Computed values

Si3Ge2Sn (I-4m2) (pressurized to 3 GPa) was studied in DFT (r2SCAN), where its change in volume equals -3.520 %.